Relaxed structures from a DFT study of SiH3 adsorbed on Si-terminated tetragonal MoSi2(112) precovered with 8.1 Cl per nm²

They can include metastable forms and reference structures, such as a clean host or a free molecule. Learned potentials proposed many of the starting structures, and made any amorphous part.

A slab (Cl10H3Mo24Si61), relaxed in rev-vdW-DF2 with the first 48 atoms held:
98
Lattice="12.8556 0 0 -3.222 9.6417 0 0 0 25" pbc="T T F"
Si 3.178 3.18 6
Si 9.606 3.18 6
Si -0.039 6.394 6
Si 6.389 6.394 6
Si 3.172 9.608 6
Si 9.6 9.608 6
Si 5.609 2.397 6.673
Si 12.036 2.397 6.673
Si 2.392 5.611 6.673
Si 8.82 5.611 6.673
Si -0.825 8.825 6.673
Si 5.603 8.825 6.673
Mo 1.581 1.583 7.321
Mo 8.009 1.583 7.321
Mo 4.793 4.797 7.321
Mo 11.22 4.797 7.321
Mo 1.576 8.011 7.321
Mo 8.004 8.011 7.321
Si 3.982 0.769 7.968
Si 10.41 0.769 7.968
Si 0.765 3.983 7.968
Si 7.193 3.983 7.968
Si 3.977 7.197 7.968
Si 10.404 7.197 7.968
Si 3.196 3.199 8.641
Si 9.624 3.199 8.641
Si -0.02 6.413 8.641
Si 6.407 6.413 8.641
Si 3.191 9.627 8.641
Si 9.619 9.627 8.641
Mo 5.597 2.385 9.289
Mo 12.024 2.385 9.289
Mo 2.38 5.599 9.289
Mo 8.808 5.599 9.289
Mo -0.836 8.813 9.289
Mo 5.591 8.813 9.289
Si 1.57 1.571 9.937
Si 7.997 1.571 9.937
Si 4.781 4.785 9.937
Si 11.209 4.785 9.937
Si 1.564 7.999 9.937
Si 7.992 7.999 9.937
Si 4 0.787 10.609
Si 10.428 0.787 10.609
Si 0.784 4.001 10.609
Si 7.212 4.001 10.609
Si 3.995 7.215 10.609
Si 10.423 7.215 10.609
Mo -0.029 6.412 11.232
Mo 6.377 6.388 11.198
Mo 3.176 9.617 11.241
Mo 9.618 9.625 11.234
Mo 3.202 3.179 11.283
Mo 9.617 3.191 11.268
Si 12.037 2.404 11.864
Si 2.375 5.642 11.884
Si -0.822 8.809 11.877
Si 5.61 2.383 11.968
Si 8.825 5.624 11.977
Si 5.619 8.812 11.991
Si 1.566 8.015 12.646
Si 1.588 1.581 12.683
Si 8.074 1.567 12.658
Si 4.86 4.825 12.742
Si -1.604 4.89 12.681
Si 7.984 7.995 12.735
Mo 0.767 4.022 13.097
Mo 4.015 0.728 13.157
Mo 10.487 0.817 13.175
Mo 7.234 4 13.161
Mo 3.994 7.238 13.179
Mo -2.388 7.288 13.179
Si 9.833 3.2 13.801
Si 3.049 3.554 13.764
Si 6.475 6.421 13.775
Si 3.164 9.554 13.804
Si 9.64 9.6 13.755
Si -0.193 6.119 14.353
Si -0.554 8.639 14.442
Si -0.53 2.311 14.488
Si 2.294 5.862 14.534
Si 6.515 2.113 14.672
Si 8.502 4.762 15.086
Cl 3.618 2.154 15.287
Cl 9.405 6.708 15.402
Si 4.879 7.887 15.421
Cl 6.349 9.623 15.459
Cl -0.689 5.51 16.316
Cl -0.782 8.933 16.508
Cl -0.513 2.062 16.561
Cl 2.601 5.327 16.551
Cl 5.966 6.623 16.752
Cl 3.512 8.617 16.854
Si 6.186 2.103 17.069
Cl 8.692 4.153 17.056
H 5.079 1.168 17.41
H 5.75 3.499 17.366
H 7.418 1.734 17.811

A slab (Cl10H3Mo24Si61), relaxed in rev-vdW-DF2 with the first 48 atoms held:
98
Lattice="12.8556 0 0 -3.222 9.6417 0 0 0 25" pbc="T T F"
Si 3.178 3.18 6
Si 9.606 3.18 6
Si -0.039 6.394 6
Si 6.389 6.394 6
Si 3.172 9.608 6
Si 9.6 9.608 6
Si 5.609 2.397 6.673
Si 12.036 2.397 6.673
Si 2.392 5.611 6.673
Si 8.82 5.611 6.673
Si -0.825 8.825 6.673
Si 5.603 8.825 6.673
Mo 1.581 1.583 7.321
Mo 8.009 1.583 7.321
Mo 4.793 4.797 7.321
Mo 11.22 4.797 7.321
Mo 1.576 8.011 7.321
Mo 8.004 8.011 7.321
Si 3.982 0.769 7.968
Si 10.41 0.769 7.968
Si 0.765 3.983 7.968
Si 7.193 3.983 7.968
Si 3.977 7.197 7.968
Si 10.404 7.197 7.968
Si 3.196 3.199 8.641
Si 9.624 3.199 8.641
Si -0.02 6.413 8.641
Si 6.407 6.413 8.641
Si 3.191 9.627 8.641
Si 9.619 9.627 8.641
Mo 5.597 2.385 9.289
Mo 12.024 2.385 9.289
Mo 2.38 5.599 9.289
Mo 8.808 5.599 9.289
Mo -0.836 8.813 9.289
Mo 5.591 8.813 9.289
Si 1.57 1.571 9.937
Si 7.997 1.571 9.937
Si 4.781 4.785 9.937
Si 11.209 4.785 9.937
Si 1.564 7.999 9.937
Si 7.992 7.999 9.937
Si 4 0.787 10.609
Si 10.428 0.787 10.609
Si 0.784 4.001 10.609
Si 7.212 4.001 10.609
Si 3.995 7.215 10.609
Si 10.423 7.215 10.609
Mo 3.184 3.194 11.229
Mo 9.618 3.189 11.221
Mo 9.617 9.617 11.239
Mo -0.019 6.399 11.27
Mo 6.376 6.401 11.251
Mo 3.193 9.611 11.253
Si 5.587 2.409 11.901
Si 12.048 2.388 11.864
Si 2.348 5.643 11.873
Si -0.858 8.834 11.893
Si 5.614 8.835 11.861
Si 8.825 5.594 11.984
Si 1.593 1.629 12.578
Si 4.931 4.755 12.614
Si 11.226 4.775 12.686
Si 1.599 8.034 12.741
Si 8.048 8.041 12.711
Si 8.034 1.558 12.758
Mo 3.998 0.816 13.144
Mo 10.455 0.802 13.118
Mo 0.818 3.958 13.195
Mo 7.254 3.99 13.196
Mo 4.03 7.245 13.216
Mo 10.43 7.235 13.176
Si 9.683 3.15 13.782
Si 6.495 6.395 13.822
Si -0.136 6.692 13.79
Si 3.19 9.578 13.8
Si 3.091 4.995 14.089
Si 9.423 9.437 14.333
Si -0.709 2.301 14.442
Si 5.887 8.741 14.442
Si 5.869 2.255 14.51
Si 2.864 2.676 14.45
Si -0.94 9.073 14.495
Cl 0.333 5.316 15.368
Cl 9.806 6.104 15.4
Si 8.065 4.673 15.458
Si 3.45 6.902 15.683
H 2.946 5.326 15.763
H 2.239 7.511 16.308
Cl 8.867 8.967 16.319
Cl -0.836 2.569 16.501
Cl 2.493 2.569 16.509
Cl -0.559 8.695 16.526
Cl 5.52 9.168 16.471
Cl 5.774 2.037 16.583
H 4.476 6.59 16.704
Cl 8.91 3.287 16.785
Cl 6.893 5.731 16.859

A slab (Cl10H3Mo24Si61), relaxed in rev-vdW-DF2 with the first 48 atoms held:
98
Lattice="12.8556 0 0 -3.222 9.6417 0 0 0 25" pbc="T T F"
Si 3.178 3.18 6
Si 9.606 3.18 6
Si -0.039 6.394 6
Si 6.389 6.394 6
Si 3.172 9.608 6
Si 9.6 9.608 6
Si 5.609 2.397 6.673
Si 12.036 2.397 6.673
Si 2.392 5.611 6.673
Si 8.82 5.611 6.673
Si -0.825 8.825 6.673
Si 5.603 8.825 6.673
Mo 1.581 1.583 7.321
Mo 8.009 1.583 7.321
Mo 4.793 4.797 7.321
Mo 11.22 4.797 7.321
Mo 1.576 8.011 7.321
Mo 8.004 8.011 7.321
Si 3.982 0.769 7.968
Si 10.41 0.769 7.968
Si 0.765 3.983 7.968
Si 7.193 3.983 7.968
Si 3.977 7.197 7.968
Si 10.404 7.197 7.968
Si 3.196 3.199 8.641
Si 9.624 3.199 8.641
Si -0.02 6.413 8.641
Si 6.407 6.413 8.641
Si 3.191 9.627 8.641
Si 9.619 9.627 8.641
Mo 5.597 2.385 9.289
Mo 12.024 2.385 9.289
Mo 2.38 5.599 9.289
Mo 8.808 5.599 9.289
Mo -0.836 8.813 9.289
Mo 5.591 8.813 9.289
Si 1.57 1.571 9.937
Si 7.997 1.571 9.937
Si 4.781 4.785 9.937
Si 11.209 4.785 9.937
Si 1.564 7.999 9.937
Si 7.992 7.999 9.937
Si 4 0.787 10.609
Si 10.428 0.787 10.609
Si 0.784 4.001 10.609
Si 7.212 4.001 10.609
Si 3.995 7.215 10.609
Si 10.423 7.215 10.609
Mo 9.605 3.19 11.212
Mo 3.175 9.626 11.233
Mo 3.201 3.18 11.252
Mo -0.023 6.415 11.269
Mo 6.41 6.394 11.28
Mo 9.615 9.601 11.27
Si 5.595 2.377 11.921
Si 2.418 5.603 11.869
Si 8.772 5.637 11.869
Si -0.821 8.847 11.869
Si 5.586 8.832 11.89
Si 12.008 2.377 12.026
Si 8.064 1.605 12.537
Si 1.591 1.596 12.621
Si -1.516 4.739 12.561
Si 1.635 8.079 12.621
Si 4.825 4.767 12.727
Si 8.049 8.004 12.805
Mo 3.981 7.242 13.12
Mo 4.01 0.773 13.24
Mo 10.406 0.787 13.181
Mo 7.269 3.942 13.204
Mo 0.849 4.043 13.155
Mo -2.374 7.204 13.206
Si 3.158 3.296 13.808
Si 0.087 6.344 13.808
Si 6.279 6.668 13.817
Si -3.039 9.539 13.793
Si 9.51 5.005 14.075
Si 6.183 2.002 14.427
Si 9.362 2.707 14.405
Si -0.463 8.544 14.438
Si 2.968 9.241 14.429
Si 2.62 5.625 14.51
Si 5.545 8.987 14.53
Si 11.799 1.35 15.137
Cl -0.028 3.255 15.421
Cl 6.729 5.268 15.397
Cl 3.144 1.9 15.456
H 9.364 5.281 15.702
Si 10.23 6.728 15.717
Cl 2.426 8.742 16.403
Cl 6.021 2.393 16.486
Cl 9.258 2.69 16.53
H -1.573 5.977 16.465
Cl -0.872 8.697 16.535
Cl 2.615 5.331 16.58
H 9.206 7.352 16.601
Cl 5.763 8.619 16.584
Cl 11.957 0.674 17.081

A slab (Cl10H3Mo24Si61), relaxed in rev-vdW-DF2 with the first 48 atoms held:
98
Lattice="12.8556 0 0 -3.222 9.6417 0 0 0 25" pbc="T T F"
Si 3.178 3.18 6
Si 9.606 3.18 6
Si -0.039 6.394 6
Si 6.389 6.394 6
Si 3.172 9.608 6
Si 9.6 9.608 6
Si 5.609 2.397 6.673
Si 12.036 2.397 6.673
Si 2.392 5.611 6.673
Si 8.82 5.611 6.673
Si -0.825 8.825 6.673
Si 5.603 8.825 6.673
Mo 1.581 1.583 7.321
Mo 8.009 1.583 7.321
Mo 4.793 4.797 7.321
Mo 11.22 4.797 7.321
Mo 1.576 8.011 7.321
Mo 8.004 8.011 7.321
Si 3.982 0.769 7.968
Si 10.41 0.769 7.968
Si 0.765 3.983 7.968
Si 7.193 3.983 7.968
Si 3.977 7.197 7.968
Si 10.404 7.197 7.968
Si 3.196 3.199 8.641
Si 9.624 3.199 8.641
Si -0.02 6.413 8.641
Si 6.407 6.413 8.641
Si 3.191 9.627 8.641
Si 9.619 9.627 8.641
Mo 5.597 2.385 9.289
Mo 12.024 2.385 9.289
Mo 2.38 5.599 9.289
Mo 8.808 5.599 9.289
Mo -0.836 8.813 9.289
Mo 5.591 8.813 9.289
Si 1.57 1.571 9.937
Si 7.997 1.571 9.937
Si 4.781 4.785 9.937
Si 11.209 4.785 9.937
Si 1.564 7.999 9.937
Si 7.992 7.999 9.937
Si 4 0.787 10.609
Si 10.428 0.787 10.609
Si 0.784 4.001 10.609
Si 7.212 4.001 10.609
Si 3.995 7.215 10.609
Si 10.423 7.215 10.609
Mo 3.198 3.175 11.234
Mo -0.025 6.407 11.241
Mo 3.171 9.623 11.239
Mo 9.619 3.2 11.265
Mo 6.408 6.391 11.278
Mo 9.604 9.606 11.265
Si 8.75 5.66 11.85
Si -0.861 8.843 11.834
Si 5.607 2.359 11.888
Si 2.376 5.625 11.891
Si 5.59 8.831 11.893
Si 12.019 2.365 12.053
Si -1.404 4.759 12.53
Si 1.597 1.606 12.63
Si 8.041 1.593 12.559
Si 1.685 8.008 12.649
Si 4.816 4.773 12.685
Si 8.033 8.017 12.755
Mo 4.014 7.22 13.103
Mo 3.993 0.817 13.215
Mo 10.385 0.786 13.202
Mo 7.227 3.9 13.188
Mo 0.906 4.032 13.2
Mo 10.443 7.187 13.201
Si 3.275 3.151 13.749
Si 6.296 6.653 13.818
Si -3.078 9.508 13.796
Si 9.583 4.887 13.92
Si -0.316 8.316 14.103
Si -0.097 6.049 14.393
Si 3.043 9.292 14.382
Si 5.905 2.104 14.451
Si 9.235 2.663 14.492
Si 2.855 5.454 14.501
Si 5.546 8.969 14.55
Si 11.776 1.304 15.163
Cl 0.182 3.051 15.428
Cl 6.812 5.249 15.37
Cl 2.919 0.274 15.57
Si 9.664 7.177 15.732
H 8.284 7.712 15.908
Cl 2.472 8.643 16.312
H 9.607 5.803 16.36
Cl 5.468 2.445 16.47
Cl -0.279 5.974 16.504
Cl 8.895 2.607 16.563
Cl 3.079 5.183 16.555
H -2.292 8.003 16.594
Cl 5.734 8.589 16.599
Cl 11.792 0.788 17.154

A slab (Cl10H3Mo24Si61), relaxed in rev-vdW-DF2 with the first 48 atoms held:
98
Lattice="12.8556 0 0 -3.222 9.6417 0 0 0 25" pbc="T T F"
Si 3.178 3.18 6
Si 9.606 3.18 6
Si -0.039 6.394 6
Si 6.389 6.394 6
Si 3.172 9.608 6
Si 9.6 9.608 6
Si 5.609 2.397 6.673
Si 12.036 2.397 6.673
Si 2.392 5.611 6.673
Si 8.82 5.611 6.673
Si -0.825 8.825 6.673
Si 5.603 8.825 6.673
Mo 1.581 1.583 7.321
Mo 8.009 1.583 7.321
Mo 4.793 4.797 7.321
Mo 11.22 4.797 7.321
Mo 1.576 8.011 7.321
Mo 8.004 8.011 7.321
Si 3.982 0.769 7.968
Si 10.41 0.769 7.968
Si 0.765 3.983 7.968
Si 7.193 3.983 7.968
Si 3.977 7.197 7.968
Si 10.404 7.197 7.968
Si 3.196 3.199 8.641
Si 9.624 3.199 8.641
Si -0.02 6.413 8.641
Si 6.407 6.413 8.641
Si 3.191 9.627 8.641
Si 9.619 9.627 8.641
Mo 5.597 2.385 9.289
Mo 12.024 2.385 9.289
Mo 2.38 5.599 9.289
Mo 8.808 5.599 9.289
Mo -0.836 8.813 9.289
Mo 5.591 8.813 9.289
Si 1.57 1.571 9.937
Si 7.997 1.571 9.937
Si 4.781 4.785 9.937
Si 11.209 4.785 9.937
Si 1.564 7.999 9.937
Si 7.992 7.999 9.937
Si 4 0.787 10.609
Si 10.428 0.787 10.609
Si 0.784 4.001 10.609
Si 7.212 4.001 10.609
Si 3.995 7.215 10.609
Si 10.423 7.215 10.609
Mo 9.605 3.193 11.219
Mo 3.172 9.624 11.235
Mo 3.204 3.175 11.255
Mo -0.021 6.414 11.259
Mo 6.404 6.394 11.278
Mo 9.615 9.604 11.27
Si 5.591 2.372 11.921
Si 2.426 5.601 11.869
Si 8.756 5.658 11.87
Si -0.827 8.835 11.879
Si 5.587 8.831 11.888
Si 12.009 2.374 12.021
Si 8.06 1.601 12.524
Si -1.475 4.742 12.53
Si 1.593 1.594 12.617
Si 1.634 8.072 12.644
Si 4.826 4.766 12.73
Si 8.043 8.017 12.774
Mo 3.989 7.237 13.124
Mo 10.397 0.79 13.177
Mo 7.27 3.933 13.205
Mo 0.859 4.037 13.151
Mo -2.386 7.222 13.18
Mo 4.002 0.763 13.254
Si 3.161 3.278 13.821
Si 0.092 6.343 13.796
Si 6.294 6.663 13.821
Si -3.063 9.563 13.806
Si 9.571 4.891 13.961
Si 6.165 2.005 14.429
Si 2.981 9.24 14.441
Si 9.325 2.646 14.464
Si 2.606 5.621 14.51
Si -0.49 8.531 14.47
Si 5.553 8.986 14.519
Si 11.753 1.279 15.222
Cl -0.059 3.234 15.396
Cl 6.738 5.251 15.387
Cl 3.117 1.868 15.472
Cl 9.838 6.352 15.57
Cl 2.504 8.739 16.424
Cl 6 2.397 16.487
Cl -0.801 8.564 16.539
Cl 9.253 2.756 16.581
Cl 2.592 5.329 16.58
Cl 5.847 8.67 16.584
Si 12.065 0.532 17.448
H 8.93 8.688 17.411
H 0.508 1.122 17.886
H 10.969 0.982 18.347

A slab (Cl10Mo24Si60), relaxed in rev-vdW-DF2 with the first 48 atoms held:
94
Lattice="12.8556 0 0 -3.222 9.6417 0 0 0 25" pbc="T T F"
Si 3.178 3.18 6
Si 9.606 3.18 6
Si -0.039 6.394 6
Si 6.389 6.394 6
Si 3.172 9.608 6
Si 9.6 9.608 6
Si 5.609 2.397 6.673
Si 12.036 2.397 6.673
Si 2.392 5.611 6.673
Si 8.82 5.611 6.673
Si -0.825 8.825 6.673
Si 5.603 8.825 6.673
Mo 1.581 1.583 7.321
Mo 8.009 1.583 7.321
Mo 4.793 4.797 7.321
Mo 11.22 4.797 7.321
Mo 1.576 8.011 7.321
Mo 8.004 8.011 7.321
Si 3.982 0.769 7.968
Si 10.41 0.769 7.968
Si 0.765 3.983 7.968
Si 7.193 3.983 7.968
Si 3.977 7.197 7.968
Si 10.404 7.197 7.968
Si 3.196 3.199 8.641
Si 9.624 3.199 8.641
Si -0.02 6.413 8.641
Si 6.407 6.413 8.641
Si 3.191 9.627 8.641
Si 9.619 9.627 8.641
Mo 5.597 2.385 9.289
Mo 12.024 2.385 9.289
Mo 2.38 5.599 9.289
Mo 8.808 5.599 9.289
Mo -0.836 8.813 9.289
Mo 5.591 8.813 9.289
Si 1.57 1.571 9.937
Si 7.997 1.571 9.937
Si 4.781 4.785 9.937
Si 11.209 4.785 9.937
Si 1.564 7.999 9.937
Si 7.992 7.999 9.937
Si 4 0.787 10.609
Si 10.428 0.787 10.609
Si 0.784 4.001 10.609
Si 7.212 4.001 10.609
Si 3.995 7.215 10.609
Si 10.423 7.215 10.609
Mo 3.192 3.191 11.246
Mo 9.619 3.188 11.223
Mo 6.391 6.397 11.226
Mo 3.188 9.621 11.249
Mo 9.611 9.615 11.247
Mo -0.025 6.404 11.271
Si 5.588 2.398 11.897
Si 12.045 2.384 11.871
Si 2.334 5.657 11.863
Si -0.86 8.836 11.9
Si 5.622 8.824 11.856
Si 8.822 5.598 11.987
Si 1.584 1.624 12.602
Si 4.953 4.763 12.558
Si 8.018 1.555 12.738
Si 11.225 4.775 12.714
Si 1.603 8.047 12.741
Si 8.033 8.034 12.74
Mo 3.989 0.827 13.143
Mo 10.434 0.798 13.134
Mo 4.032 7.225 13.124
Mo 0.807 3.961 13.175
Mo 7.247 3.98 13.188
Mo 10.434 7.231 13.19
Si 9.649 3.143 13.785
Si 6.438 6.413 13.804
Si -0.129 6.674 13.79
Si 3.181 9.555 13.821
Si 3.12 5.057 14.049
Si 9.414 9.463 14.328
Si -0.741 2.346 14.448
Si 2.867 2.735 14.435
Si 5.821 2.276 14.505
Si 5.671 8.846 14.469
Si -0.936 9.084 14.508
Cl 0.545 5.39 15.373
Cl 9.754 6.126 15.413
Si 8.002 4.692 15.453
Cl 8.827 9.018 16.309
Cl 2.486 2.631 16.491
Cl -0.865 2.653 16.499
Cl -0.566 8.703 16.535
Cl 5.378 8.939 16.529
Cl 5.757 2.03 16.573
Cl 8.844 3.354 16.823
Cl 6.714 5.741 16.756
